Simulation summary

Ge8Se7S (space group P-1) / r²SCAN+rVV10 / density-of-states mass m_d* for holes: 1.3 m_e / N_V (300 K): 3.7e+19 cm⁻³ / VB1–VB2 splitting: 0.40 eV
Hg(PF6)I (space group P1) / r²SCAN+rVV10 / density-of-states mass m_d* for holes: 7.2 m_e / N_V (300 K): 4.9e+20 cm⁻³ / VB1–VB2 splitting: 0.56 eV
C5H4CdN2O5 (space group P21/c) / r²SCAN+rVV10 / density-of-states mass m_d* for holes: 6.5 m_e / N_V (300 K): 4.2e+20 cm⁻³ / VB1–VB2 splitting: 0.00 eV
NiCoP2S6 (space group C2) / r²SCAN+rVV10 / density-of-states mass m_d* for holes: 4.7 m_e / N_V (300 K): 2.6e+20 cm⁻³ / separation of the two highest valence bands in the VBM spin channel: 0.00 eV
peretaite (CaSb4O4(SO4)2(OH)2·2H2O) / r²SCAN+rVV10 / density-of-states mass m_d* for holes: 7.5 m_e / N_V (300 K): 5.2e+20 cm⁻³ / VB1–VB2 splitting: 0.01 eV
CdAgBr4 (space group P2/m) / r²SCAN+rVV10 / density-of-states mass m_d* for holes: 4.5 m_e / N_V (300 K): 2.4e+20 cm⁻³ / separation of the two highest valence bands in the VBM spin channel: 0.06 eV
SnTeS4 (space group P2/m) / r²SCAN+rVV10 / density-of-states mass m_d* for holes: 3.6 m_e / N_V (300 K): 1.7e+20 cm⁻³ / VB1–VB2 splitting: 0.89 eV
V2O3F3 (space group Cm) / r²SCAN+U+rVV10 / density-of-states mass m_d* for holes: 9.0 m_e / N_V (300 K): 6.8e+20 cm⁻³ / separation of the two highest valence bands in the VBM spin channel: 1.71 eV
Li2SeO3 (space group P-1) / r²SCAN+rVV10 / density-of-states mass m_d* for holes: 3.4 m_e / N_V (300 K): 1.6e+20 cm⁻³ / VB1–VB2 splitting: 0.73 eV
beta′-arsenic telluride / r²SCAN+rVV10 / density-of-states mass m_d* for holes: 0.96 m_e / N_V (300 K): 2.4e+19 cm⁻³ / VB1–VB2 splitting: 0.00 eV
PaHoS4 (space group P2/m) / r²SCAN+rVV10 / density-of-states mass m_d* for holes: 1.9 m_e / N_V (300 K): 6.4e+19 cm⁻³ / VB1–VB2 splitting: 0.50 eV
CrCl2F (space group Immm) / r²SCAN+U+rVV10 / density-of-states mass m_d* for holes: 2.9 m_e / N_V (300 K): 1.3e+20 cm⁻³ / separation of the two highest valence bands in the VBM spin channel: 0.56 eV
HfPaSe4 (space group C2/m) / r²SCAN+rVV10 / density-of-states mass m_d* for holes: 18 m_e / N_V (300 K): 1.9e+21 cm⁻³ / separation of the two highest valence bands in the VBM spin channel: 1.30 eV
AuPdF6 (space group P21/c) / DFT (r2SCAN) / density-of-states mass m_d* for holes: 3.5 m_e / N_V (300 K): 1.7e+20 cm⁻³ / separation of the two highest valence bands in the VBM spin channel: 0.24 eV
AuBS2 (space group C2/c) / r²SCAN+rVV10 / density-of-states mass m_d* for holes: 1.2 m_e / N_V (300 K): 3.3e+19 cm⁻³ / VB1–VB2 splitting: 0.95 eV
Sn2SiF8 (space group C2/m) / r²SCAN+rVV10 / density-of-states mass m_d* for holes: 9.5 m_e / N_V (300 K): 7.3e+20 cm⁻³ / VB1–VB2 splitting: 0.31 eV